{"formula": "Sb2Te3", "case": "primary knock-on tellurium atom, tetradymite structure, bonded to 3 Sb, 140-atom cell at 0 K, at r2SCAN+rVV10's lattice, kicked along [0.93 -1 0.07 -0.01], 36° from pointing at a bonded neighbour, on a line that passes 1.8 Å from the Sb atom 2.4 Å ahead, one trajectory after a recoil of 8.29 eV", "xc": "r2SCAN molecular dynamics", "t(E_pot,max) [fs]": 177.8, "PKA displacement at the potential energy maximum [angstrom]": 3.22, "minimum Sb–Sb pair separation r_min attained in the simulation box [angstrom]": 3.36, "shortest Sb-Te interatomic distance in the supercell during the trajectory [angstrom]": 2.33, "minimum Te–Te pair separation r_min attained in the simulation box [angstrom]": 2.62}
{"formula": "BN", "case": "primary knock-on boron atom, hexagonal BN structure, bonded to 3 N, 192-atom cell at 0 K, at r2SCAN+rVV10's lattice, kicked along [0.82 0.18 -1 0.92], 69° from pointing at a bonded neighbour, on a line that passes 0.7 Å from the B atom 4.3 Å ahead, one trajectory after a recoil of 35.7 eV", "xc": "r2SCAN molecular dynamics", "t(E_pot,max) [fs]": 35.1, "PKA displacement at the potential energy maximum [angstrom]": 4.15, "minimum B–B pair separation r_min attained in the simulation box [angstrom]": 1.24, "shortest B-N interatomic distance in the supercell during the trajectory [angstrom]": 1.14, "minimum N–N pair separation r_min attained in the simulation box [angstrom]": 2.08}
{"formula": "aluminum fluoride (AlF3)", "case": "primary knock-on fluorine atom, α-AlF3 structure, bonded to 2 Al, 176-atom cell at 0 K, kicked about 3° off the line of one of its bonds, away from that neighbour, 29° from pointing at a bonded neighbour, 57° from the c axis, on a line that passes 0.8 Å from the F atom 5.0 Å ahead, one trajectory after a recoil of 39.1 eV", "xc": "r2SCAN molecular dynamics", "t(E_pot,max) [fs]": 59.5, "PKA displacement at the potential energy maximum [angstrom]": 2.76, "minimum Al–Al pair separation r_min attained in the simulation box [angstrom]": 2.67, "shortest Al-F interatomic distance in the supercell during the trajectory [angstrom]": 1.16, "minimum F–F pair separation r_min attained in the simulation box [angstrom]": 1.49}
{"formula": "cubic aluminum antimonide (AlSb)", "sg": "#216", "case": "primary knock-on aluminum atom, bonded to 4 Sb, 144-atom cell at 0 K, kicked along [0.27 -0.77 1], 48° from pointing at a bonded neighbour, on a line that passes 1.1 Å from the Al atom 4.2 Å ahead, one trajectory after a recoil of 9.95 eV", "xc": "r2SCAN molecular dynamics", "t(E_pot,max) [fs]": 167.2, "PKA displacement at the potential energy maximum [angstrom]": 5.34, "minimum Al–Al pair separation r_min attained in the simulation box [angstrom]": 2.44, "shortest Al-Sb interatomic distance in the supercell during the trajectory [angstrom]": 2.17, "minimum Sb–Sb pair separation r_min attained in the simulation box [angstrom]": 3.36}